Calculated properties

When Y3RuGa3Sn2 (P-62m, no. 189) is calculated with DFT-r2SCAN, the states at Fermi level with spin-orbit coupling is 0.28 per eV per atom.
When cesium hexachlorocerate(IV) (P-3m1, no. 164) is calculated with r²SCAN+rVV10, the nearest neighbours (Ce–Cl) is 2.62 Å and the nearest neighbours (Cs–Cl) is 3.62 Å.
We ran DFT-r2SCAN on Y4PtSe3 (I4/mmm, no. 139) and found that its formation energy is -1.8 eV/atom.
We ran DFT-r2SCAN on Zr4Pd7Ga6 (Im-3m, no. 229) and found that its shear modulus is 70.6 GPa, its Young's modulus is 183 GPa, its Poisson ratio is 0.30, its density is 8.99 g/cm³, its hydrostatic bulk modulus is 150 GPa and its universal anisotropy index is 0.20.
We ran r²SCAN+rVV10 on Rb2LiBaBr5 (Cmc2_1, no. 36) and found that its energy above hull is 40 meV/atom, its cohesive energy is 3.52 eV/atom and its density is 3.79 g/cm³.
We ran r²SCAN+U on V7O13 (P1, no. 1) and found that its bulk modulus is 197 GPa.
We ran DFT-r2SCAN on CoPt2Cu (P4/mmm) and found that its volume is 13 Å³/atom.
When CsPb2PuO6 (R3) is calculated with r²SCAN+U, the electrons per atom (filled shells, Pu 6d) is 1.7, the band centre from the valence band top (filled shells, Pu 6d) is -3.67 eV, the electrons per atom (filled shells, Pu 5f) is 4.7, the band centre from the valence band top (filled shells, Pu 5f) is -2.13 eV, the electrons per atom (filled shells, O 2p) is 4.6 and the band centre from the valence band top (filled shells, O 2p) is -2.21 eV.